Simulation summary

At the r²SCAN level, InGaZnO$_4$:Nb (R3m, 11.1% substitution on the Zn site, [Nb] = 1.4×10²¹ cm⁻³) (crystal with separate Ga and Zn layers, neutral dopants in a periodic supercell, undoped r2SCAN lattice parameters, without SOC) (remark: not checked against measurements; one dopant per cell can't show mixed charge states) shows a number of free electrons per dopant of 1. At the scalar-relativistic MP2 level, a pair of neutral Co and Ba atoms in vacuum (lowest-energy state found, zero impact parameter, as a function of c.m. collision energy) (remark: not checked against measurements) shows a distance of closest approach (at 100 eV) of 1.072 Å, a distance of closest approach (at 300 eV) of 0.860 Å, a distance of closest approach (at 1000 eV) of 0.630 Å and a distance of closest approach (at 3000 eV) of 0.4524 Å. At the a collision-limit estimate on r2SCAN-D4//PBE0-D3(BJ) with Lindemann falloff level, the gas-phase reaction Al(C2H5)2(CH3O) → Al(C2H5)(CH3O)(CH2) + CH3 (remark: not checked against measurements) shows a log10 of an upper bound on the rate constant in s⁻¹ (300 °C, in 100 Pa of N2) of -9.4. According to transition-state theory on rev-vdW-DF2//r2SCAN+rVV10, the reaction HfCp(NMe2)3 → C11H22HfN3* + H* (by C-H scission; HfCp(NMe2)3 = (cyclopentadienyl)tris(dimethylamido)hafnium) at a full inhibitor layer of hexafluoroacetylacetone (enol) (bound by Hhfac → C5HO2F6* + ½ H2; 2.0 per nm²) on bare W(110) (1.48 nm² cell, gas at 10 Pa) (remark: not checked against measurements; with estimated vibrations) has a Arrhenius activation energy of the reaction from the adsorbed state (250 °C) of 0.35 eV, a log10 of the rate constant of the reaction from the adsorbed state in s⁻¹ (250 °C) of 4.8 and a log10 of the reaction probability per collision (250 °C) of -7.5. According to PBE0-D3(BJ)/SMD//B3LYP-D4, the aqueous cleavage of the Si-N bond of Si(OH)3-N(SiH3)2 (a cluster model of silicon nitride) by H2PO4⁻ (3 further explicit waters, etchant at 1 mol/L, associative path) (remark: this method missed its lab check) has a Gibbs energy of the reactant complex relative to the separated reactants (25 °C) of 1.8 kJ/mol, a Gibbs energy of the first transition state relative to the separated reactants (Si-O forms, 25 °C) of 39.6 kJ/mol, a Gibbs energy of the first intermediate relative to the separated reactants (adduct, 25 °C) of 36.7 kJ/mol, a Gibbs energy of the second transition state relative to the separated reactants (H transfer, 25 °C) of 62.1 kJ/mol, a Gibbs energy of the second intermediate relative to the separated reactants (adduct, 25 °C) of 26.7 kJ/mol and a Gibbs energy of the third transition state relative to the separated reactants (Si-N breaks, 25 °C) of 28.4 kJ/mol. According to r2SCAN+rVV10//rev-vdW-DF2, the reaction Ru(Me-amd)2(CO)2* → Ru(Me-amd)(CO)2* + Me-amd* on Ru(0001) precovered with 10.1 H per nm² (1.59 nm² cell, Me-amd: N,N'-dimethylacetamidinate) (remark: the same calculation in rev-vdW-DF2 missed its lab check on clean surfaces' barriers; the search may have missed a lower arrangement of the layer; DFT didn't follow the whole path; the clean surface's value is doubtful) has an energy of the transition state less that on the clean surface, both relative to the gas of 0.81 eV. According to r2SCAN+rVV10, AlMe3/Ge(100)-(2×1):Cl with one Cl on each dimer atom (associative (non-dissociative) adsorption at 0.78 nm⁻²) (remark: at best metastable, as a reacted form is lower in r2SCAN+rVV10) has a shortest bond from adsorbate Al to surface Cl of 2.81 Å and a largest change in Al-C bond length on adsorption of 0.011 Å. At the transition-state theory on r2SCAN+rVV10 level, the reaction O-[C4H12NSi]* + HfCl4 → O-HfCl3* + [C4H12NSi]Cl at a full inhibitor layer of bis(dimethylamino)dimethylsilane (bound by SiMe2(NMe2)2 + H* → SiC4H12N* + C2H7N; 3.1 per nm²), less one molecule per cell, on a-Ta$_2$O$_5$ slab with 4.7 surface OH per nm² (cell footprint 1.27 nm², gas pressure set to 10 Pa) (remark: not checked against measurements; one patch of a glass that a learned potential made; other bonds change too; the slab has a lower form; with estimated vibrations) shows a log10 of the net rate per site in s⁻¹, ignoring competing reactions (150 °C) of -9.8, a log10 of the net rate per site in s⁻¹, ignoring competing reactions (250 °C) of -8.1 and a log10 of the net rate per site in s⁻¹, ignoring competing reactions (350 °C) of -6.9. According to rev-vdW-DF2, CH$_3$C(C)(CH$_3$)NH$_2$/Co(0001) has a net Bader charge on the adsorbate of -0.37 e, a work function change on adsorption (one adsorbate per 0.85 nm²) of -1.32 eV and a highest harmonic wavenumber of the adsorbate of 3434 cm-1. At the rev-vdW-DF2 level, surface decomposition of SiCl$_3$OCH$_3$* to SiCl$_2$OCH$_3$* + Cl* on the Si termination of NbSi$_2$(10$\bar{1}$2) (remark: this method missed its lab check; DFT didn't follow the whole path) shows an activation barrier from the adsorbed reactant of 0.48 eV and an energy of the transition state relative to the gas-phase reactant of -0.03 eV. At the ωB97M-V//ωB97X-D3(BJ) level, the dissociation of ZrH$_3$Cl⁻ into ZrH$_2$Cl⁻ and H in the gas phase (remark: not checked against measurements; a ground state's spin is unsure) shows a dissociation energy at 0 K of 3.19 eV. At the r2SCAN+rVV10 with PBEsol's Born charges and ε∞ level, a rutile TiO$_2$ supercell (16 formula units) containing 1 oxygen vacancy and 2 Al substituting for Ti (lowest arrangement found, (110) film at -1% biaxial strain, space group Fmm2, the ideal rutile cell's axes a ≤ b, single domain at 0 K and fixed strain) (remark: this method missed its lab check; the rutile cell can't hold a distortion that may lower it; functionals disagree on how polar it is; for one orientation of the dopants; seems to include a switch that may be irreversible; the cell is polar, so this may be a frozen ferroelectric's response; r2SCAN+rVV10 missed a lab check of how strain shifts anatase's soft mode; undoped rutile TiO2 comes out much too soft) shows a polarization induced by 1 MV/cm (normal to the film, in the softer sense) of 17.09 μC/cm² and an energy density stored at 1 MV/cm (normal to the film, in the softer sense) of 7.64 J/cm³. According to a mean-field microkinetic model on r2SCAN+rVV10//rev-vdW-DF2 (worse than guessing on published processes), thermal ALD of CoSi on Co/Si-terminated CoSi(100) using Co(CH$_2$CHCH$_2$)(CO)$_3$, SiHCl$_3$ and H$_2$ in sequence (doses: 10 Pa for 2 s then 100 Pa for 10 s then 100 Pa for 10 s, with 5 s purges) (remark: this model missed its lab check; growth from the precursor alone may be false; the model has no sink for the precursor's carbon, so any that stays limits growth; some by-products' volatility is assumed; the slab's lower magnetic state isn't used; a dose's limit may be the assumed depth at some temperatures) has a lowest temperature of the ALD window (scanned from 50 to 400 °C) of 250 °C. According to HSE06//r2SCAN+rVV10, hydroxylated monoclinic HfO2(-111), with 2.3 terminal OH and 2.3 bridging OH per nm² (remark: a thin slab's edges, which may be those of its other face) has a valence band maximum relative to the vacuum level of -7.73 eV and a conduction band minimum relative to the vacuum level of -1.76 eV. According to r2SCAN+rVV10 with HSE06 band edges, Co on W's site in 2H-WSe2 (P63/mmc) (with the pure elements as reservoirs) (remark: not checked against measurements) has a formation energy with Fermi level in mid gap of 3.14 eV and a most stable charge with Fermi level in mid gap of 0.00 e. According to r2SCAN ΔSCF on r2SCAN+rVV10 geometries, a surface Ru atom (bonded to 6 Al and 4 Ru, and to S of the adsorbate; 0.1 Å above the adsorbate-free surface's top heavy atom) beside reacted BuSH (split into C4H9S (on Ru) and H (on Ru)) on pristine RuAl(110) (surface concentration Γ = 1.00 nm⁻²) (remark: its lab check passed, but had no case like this; its calibration, in a metal, may not carry over; other products may be lower) has a core-level Ru 3d5/2 binding energy (from the Fermi level, calibrated to one measured line) of 278.99 eV. According to DD-RSH-CAM, a Mo$_{\mathrm{Y}}$ center in YAl$_3$N$_4$ (Cm, #8) (chemically ordered alloy) has a distance from the Mo atom to its nearest neighbour, N (charge 0) of 1.95 Å, a displacement of the Mo atom from the lattice site (charge 0) of 0.24 Å, a distance from the Mo atom to its nearest neighbour, N (charge -1) of 2.02 Å and a displacement of the Mo atom from the lattice site (charge -1) of 0.26 Å. At the scalar-relativistic CCSD(T) level, a pair of neutral K and As atoms in vacuum (lowest-energy spin-unrestricted solution found) (remark: unlike r2SCAN's) shows a net number of unpaired spins (0.8 Å apart) of 0.00. At the HSE06 on r2SCAN geometries level, SnO2 (P42/mnm) with Mo on 4.17% of the Sn sites (1.1×10²¹ cm⁻³) (periodic array of neutral dopants, at the undoped r2SCAN lattice, no spin-orbit coupling) (remark: not checked against measurements) shows a mean energy of the second-lowest minority-spin Mo d level in the conduction band (above the valence band edge) of 5.72 eV, a bottom of the second-lowest minority-spin Mo d level in the conduction band (above the valence band edge) of 5.63 eV, a top of the second-lowest minority-spin Mo d level in the conduction band (above the valence band edge) of 5.76 eV, a filling of the second-lowest minority-spin Mo d level in the conduction band of 0.0 % and a share on Mo of the second-lowest minority-spin Mo d level in the conduction band of 66 %. According to LAK on r2SCAN geometries, an O atom (bonded to 3 In; 2.94 Å from the defect) at interstitial H (charge -1; as a hydroxyl; nearest metals In at 2.5 Å, In at 2.6 Å, In at 2.6 Å, In at 2.7 Å and In at 3.0 Å) in amorphous InZnO_x (In/Zn = 5/1) (remark: such values missed their lab check; a learned potential made the glass; it may ionize in a larger cell; metals trap two of the electrons, and in HSE06 such forms are almost never as stable as charge +1; includes a lasting rearrangement of the glass) has a quadrupole coupling C_Q of ¹⁷O of 4.60 MHz. According to CCSD(T)//ωB97X-D3(BJ), the vapor-phase elimination of atomic Cl from SF$_3$Cl to give SF$_3$ (remark: not checked against measurements) has a bond dissociation energy at 0 K of 2.38 eV. According to B3LYP-D4/C-PCM, the fourth transition state in the aqueous cleavage of the Ge-O bond of GeF3-OSiH3 (a cluster model of SiGe's oxide) by F⁻ (3 further explicit waters, etchant at 1 mol/L, associative path; at this point: Ge-O breaks) has a Ge-O distance (bond to the leaving group) of 3.066 Å and a magnitude of the imaginary frequency of 64 cm-1. According to r2SCAN+rVV10, HfO$_2$ in the polar orthorhombic Pca2_1 structure doped with Si at 6.25% of cation sites and containing uncompensated O vacancies at 1.56% of O sites (σ = 0, single SQS configuration, Hf$_{30}$Si$_2$O$_{63}$) has a mean Bader charge of Si of 3.30 e, a mean Bader charge of Hf of 2.69 e and a mean Bader charge of O of -1.38 e. According to ωB97M-V//ωB97X-D3(BJ), gaseous Mo(HCOO)(OH)F2 has a ground-state spin multiplicity of 3.